Calculated properties

When the reaction SiH2Cl2 → SiH2Cl* + Cl* (dissociative adsorption) on clean Si(100) p(2×2) with buckled dimers (A_cell = 1.18 nm²) is calculated with RPBE//r2SCAN+rVV10 (remark: r2SCAN+rVV10 missed its lab check on barriers; a barrierless path may exist), the activation barrier (from the adsorbed state) is 0.11 eV, the transition-state energy (relative to the separated reactants) is 0.21 eV, the reverse barrier is 1.77 eV and the overall barrier (largest rise from any state to a later one) is 0.21 eV.